Q: What does r²SCAN+rVV10 give for an unsupported (001) nanosheet comprising 6 cationic layers of t-HfO2 (P42/nmc) (3.6 × 3.6 × 5.2 Å cell setting, +3% equibiaxial strain, adsorbate-free, no symmetry breaking allowed) (remark: not checked against measurements)?
A: The in-plane stress σ along the 5.19 Å cell vector (bulk reference at the same strain, + tensile, − compressive) is 17.40 GPa, the in-plane σ_bulk perpendicular to the 5.19 Å cell edge at the same strain (σ > 0 in tension) is 17.40 GPa and the magnitude of the in-plane shear component of the bulk stress tensor at the same strain (x along the 5.19 Å cell vector) is 0.02 GPa.

Task: estimate the r²SCAN+rVV10 result for a freestanding ZrO2 membrane with (011) faces and 8 cation layers, derived from the polar oIII polymorph (Pca2_1) (polar axis ∥ c, biaxial strain ε = -1.5%, 1 × (OH⁻ on the +P face, H⁺ on the −P face) added per 37 Å² surface cell) (remark: not checked against measurements).
Answer: in-plane stress σ along the 5.19 Å cell vector (bulk reference at the same strain, + tensile, − compressive) -6.21 GPa, in-plane σ_bulk perpendicular to the 5.19 Å cell edge at the same strain (σ > 0 in tension) -5.15 GPa, magnitude of the in-plane shear component of the bulk stress tensor at the same strain (x along the 5.19 Å cell vector) 0.01 GPa, tensile (+) or compressive (−) surface stress along the cell's 5.19 Å axis -0.06 N/m, transverse surface stress (90° to the 5.19 Å cell axis, tensile > 0) 3.97 N/m and surface shear stress magnitude along the 5.19 Å cell vector 0.07 N/m